Computed values

[MACE-MPA-0 (machine-learned potential)] tetragonal Pb2Hg2ZnTe5 (lead mercury zinc telluride) (I-4m2): formation energy = -0.2 eV per atom
[MACE-MPA-0 (machine-learned potential)] SrPbZr3O8 (Cm): formation energy = -3.1 eV per atom